DFT results

At the DFT (r2SCAN) level, Cs3TaNb2O6F6 (Pc) shows a bulk modulus K of 56 GPa.